Calculated properties

gaseous Si(NSi2H6) (name: (disilylamido)silicon) was studied in binary-encounter-Bethe (BEB) theory on G0W0 levels//ωB97X-D3(BJ) (remark: not checked against measurements), where its total electron-impact ionization cross section at 50 eV equals 14.6 Å², its total electron-impact ionization cross section at 70 eV equals 14.6 Å², its total electron-impact ionization cross section at 100 eV equals 13.6 Å², its total electron-impact ionization cross section at 200 eV equals 10.1 Å², its total electron-impact ionization cross section at 500 eV equals 5.60 Å² and its total electron-impact ionization cross section at 1000 eV equals 3.32 Å².
A Zn atom (bonded to 4 O; 3.78 Å from the defect) at an O vacancy holding one H (charge -1; as H on metal; the missing O was bonded to 1 Ga and 2 Zn; nearest metals Zn at 1.5 Å, Ga at 1.6 Å, Zn at 1.9 Å, Ga at 3.2 Å and Zn at 3.2 Å) in non-crystalline Ga-Zn oxide of metal composition Ga:Zn = 1:2 was studied in LAK on r²SCAN geometries (remark: such values missed their lab check; a learned potential made the glass; metals trap two of the electrons, and in HSE06 such forms are almost never as stable as charge +1), where its quadrupole coupling C_Q of ⁶⁷Zn equals 20.0 MHz.